| Crystal | System | Method | Remark | 0 K thermochemical limit for the reaction [eV] |
|---|---|---|---|---|
| the gas-phase dissociative electron attachment e⁻ + Si(NHtBu) → Si + NHtBu⁻ | - | PBE0-D3(BJ)//ωB97X-D3(BJ) | not checked against measurements | 3.53 |
| gas-phase ion-pair formation e⁻ + MeCH=NH → CH3CHN⁺ (rearranged) + H⁻ + e⁻ | parent molecule: ethanimine | PBE0-D3(BJ)//ωB97X-D3(BJ) | not checked against measurements | 9.63 |